Computed values

* V5Al2C3 (R-3m), (01-15) surface: r2SCAN E_surf 2.39 J/m2
* BiMg2O4(111) (Fd-3m): r2SCAN E_surf 1.17 J/m2
* GeO2 (germanium oxide) (Pa-3), (111) slab: r2SCAN E_surf 0.81 J/m2
* AuPb2Sn(310) (I-42m): r2SCAN+rVV10 E_surf 0.63 J/m2
* Hf5Si4(001) (P41212): r2SCAN E_surf 2.18 J/m2
* Mn3FeGe2(011) (Ibam): r2SCAN+rVV10 E_surf 1.47 J/m2
* Cr2Mn3Ga(110) (P4/mmm): r2SCAN E_surf 1.30 J/m2
* TaVB4(11-24) (P6/mmm): r2SCAN E_surf 2.14 J/m2
* Mg3HgO4(010) (Pmn21): r2SCAN E_surf 1.03 J/m2
* TlNb6Te3S5(0001) (P-6): r2SCAN+rVV10 E_surf 1.02 J/m2
* MgGe2O5(210) (Pbam): r2SCAN E_surf 1.25 J/m2
* Ta3Sn (Pm-3n), (210) surface: r2SCAN E_surf 2.24 J/m2
* HoCrO4 (I41/amd), (310) surface: r2SCAN E_surf 0.78 J/m2
* CrBr3 (chromium(III) bromide) (P63/mcm), (21-30) slab: r2SCAN+U+rVV10 E_surf 0.13 J/m2
* InAs2Te (P4/mmm), (210) surface: r2SCAN+rVV10 (remark: perhaps lowered by a distortion) E_surf 0.17 J/m2
* CaSnN2(110) (Pna21): r2SCAN (remark: may be polar) E_surf 1.41 J/m2
* Zn3MnS4(11-20) (P3m1): r2SCAN+rVV10 E_surf 0.66 J/m2
* BaAuSn(010) (Imm2): r2SCAN+rVV10 E_surf 0.86 J/m2
* CdSnSbP(021) (Cc): r2SCAN E_surf 0.45 J/m2
* Cu2ZnSiTe2S2(20-1) (C2): r2SCAN+rVV10 (remark: perhaps lowered by a distortion) E_surf 0.63 J/m2
* Rb3TeSe2 (P-62m), (0001) surface: r2SCAN+rVV10 E_surf 0.31 J/m2
* Ag2Mo3Te3O16(130) (C2): r2SCAN (remark: may be polar) E_surf 0.35 J/m2
* BaIn2Al2(112) (I4/mmm): r2SCAN E_surf 0.66 J/m2
* Zr6Mn7(112) (C2/m): r2SCAN+rVV10 E_surf 2.14 J/m2